First-principles data

LaScN₂ in #123, on the lattice of LaLuN2 by AM05 (remark: doubtful) → mean density of states in a window of roughly ±0.2 eV centred on EF 0.105 states/eV per atom
Ru3Pt in Pmm2 by r2SCAN → average volume per atom 13.9 Å³ per atom
MoW₂N₃ in #190, +2% biaxial strain in the (11-20) plane, other dimensions held by PBEsol (remark: doubtful) → E_strain 17.14 meV atom⁻¹
HfZrC₂ in #166, -1.2% uniaxial strain along [1-100] by PET-OMat-S (machine-learned potential) → E_strain 2.229 meV atom⁻¹, uniaxial normal stress (compression negative) -4.650 GPa
CaCdGe in #189 by MACE-MPA-0 (machine-learned potential) → average volume per atom 23.4 Å³ per atom
VTe2, sheet by PBE → lowest zone-centre optic mode frequency (negative when imaginary) 97.32 cm⁻¹
W₂Si₃Ge in #38, +2.4% biaxial strain in the (001) plane, other dimensions held by LDA → mean density of states in a window of roughly ±0.2 eV centred on EF 0.127 states/eV per atom
Zn₂AsI in #187, at 2 GPa by PET-MAD-S 1.6 (machine-learned potential) → average volume per atom 21.8 Å³ per atom